{"formula": "SrRh₂Cu₃", "sg": "No. 191", "xc": "r2SCAN", "net magnetic moment μ [μB per atom]": 0.00}
{"formula": "strontium aluminum tantalate (Sr₂AlTaO₆)", "sg": "No. 148", "xc": "PBE", "net magnetic moment μ [μB per atom]": 0.00}
{"formula": "Fe₇Co₄Si₅", "sg": "No. 121", "xc": "r2SCAN", "net magnetic moment μ [μB per atom]": 1.01}
{"formula": "LiMg7Sn4", "sg": "P-43m", "xc": "PBE", "net magnetic moment μ [μB per atom]": 0.00}
{"formula": "TlCdBr3", "sg": "Cmcm", "xc": "r2SCAN+rVV10", "net magnetic moment μ [μB per atom]": 0.00}
{"formula": "FeThI5Cl", "sg": "P1", "xc": "r2SCAN+U", "remark": "the magnetic order is undecided", "net magnetic moment μ [μB per atom]": 0.50}
{"formula": "Ti₂Co₄GeAs", "sg": "No. 123", "xc": "r2SCAN", "net magnetic moment μ [μB per atom]": 0.62}
{"formula": "RbAu₄InS₄", "sg": "No. 22", "xc": "r2SCAN+rVV10", "net magnetic moment μ [μB per atom]": 0.00}